{"compound": "gallium sesquitelluride", "space_group": "Cc, No. 9", "method": "hybrid DFT (HSE06)", "computed band gap [eV]": 1.37, "experiment": "Ga2Te3 (sphalerite type, F-43m): band gap 1.1 eV"}
{"compound": "Al2Ge2O7", "space_group": "C2/m", "method": "MGGAC", "computed band gap [eV]": 5.05}
{"compound": "MnPd2O6", "space_group": "P-31m, No. 162", "method": "DFT-PBEsol", "computed band gap [eV]": 0.73}
{"compound": "stibnite diantimony trisulfide", "method": "r2SCAN+D3(BJ)", "computed band gap [eV]": 1.49, "experiment": "band gap 1.7 eV (0 K)"}